First-principles data

We ran collision-limit rate theory on ωB97M-V//ωB97X-D3(BJ) on the gas-phase protolysis ReCl5 + HCOOH → Re(HCOO)Cl4 + HCl (remark: this method missed its lab check on rates; no saddle was found, and the real rate may be far lower; strong spin-orbit coupling is left out) and found that its log10 of an upper limit on the reaction probability per collision at 100 °C in the high-pressure limit is -0.6, its log10 of an upper limit on the reaction probability per collision at 200 °C in the high-pressure limit is -0.7, its log10 of an upper limit on the reaction probability per collision at 300 °C in the high-pressure limit is -0.8 and its log10 of an upper limit on the reaction probability per collision at 400 °C in the high-pressure limit is -0.8. When the gas-phase ligand-exchange reaction SnCl₂ + Ga(CH₃)₃ → Sn(CH₃)Cl + Ga(CH₃)₂Cl is calculated with collision-limit rate theory on ωB97M-V//ωB97X-D3(BJ) (remark: not checked against measurements; no saddle was found, and the real rate may be far lower), the log10 of an upper limit on the reaction probability per collision at 100 °C in the high-pressure limit is -0.5, the log10 of an upper limit on the reaction probability per collision at 200 °C in the high-pressure limit is -0.4, the log10 of an upper limit on the reaction probability per collision at 300 °C in the high-pressure limit is -0.3 and the log10 of an upper limit on the reaction probability per collision at 400 °C in the high-pressure limit is -0.3. When the reaction of HfH₃Cl with H₂ to form HfH₄ and HCl in the gas phase is calculated with collision-limit rate theory on ωB97M-V//ωB97X-D3(BJ) (remark: this method missed its lab check on rates; no saddle was found, and the real rate may be far lower), the log10 of an upper limit on the reaction probability per collision at 100 °C in the high-pressure limit is -29.5, the log10 of an upper limit on the reaction probability per collision at 200 °C in the high-pressure limit is -23.4, the log10 of an upper limit on the reaction probability per collision at 300 °C in the high-pressure limit is -19.4 and the log10 of an upper limit on the reaction probability per collision at 400 °C in the high-pressure limit is -16.5. When the gas-phase protolysis NiH(tmeda)Cl + H2 → NiH2(tmeda) + HCl (tmeda: tetramethylethylenediamine) is calculated with collision-limit rate theory on ωB97M-V//ωB97X-D3(BJ) (remark: this method missed its lab check on rates; no saddle was found, and the real rate may be far lower; a ground state's spin is unsure; needs a change of spin, so may be far slower), the log10 of an upper bound on the reaction probability per collision (100 °C, triplet path, high-pressure limit) is -19.3, the log10 of an upper bound on the reaction probability per collision (200 °C, triplet path, high-pressure limit) is -15.3, the log10 of an upper bound on the reaction probability per collision (300 °C, triplet path, high-pressure limit) is -12.7 and the log10 of an upper bound on the reaction probability per collision (400 °C, triplet path, high-pressure limit) is -10.9.